rutile WO2; DFT-PBEsol; D(E) averaged from about 0.2 eV below to about 0.2 eV above EF 0.293 states/eV per atom